DFT results

r2SCAN run on Ta2NbC3 in P-3m1, substitutional P impurity at the C site (next to 3 Nb and 3 Ta), sublattice concentration 1/12 finished: near-Fermi-level density of states (DOS, window half-width ≈ 0.4 eV) = 0.325 states/eV per atom
r2SCAN run on TiHfCN in R3m finished: near-Fermi-level density of states (DOS, window half-width ≈ 0.4 eV) = 0.271 states/eV per atom